According to r2SCAN, CrCo2Ir in Cmcm has an EFG V_zz (Ir) of 8.86 ×10²¹ V/m², an EFG asymmetry parameter η at the Ir site of 0.06, a magnitude of e²qQ/h at the Ir site of 175 MHz and a maximum iridium nuclear quadrupole resonance (NQR) frequency of 87.4 MHz.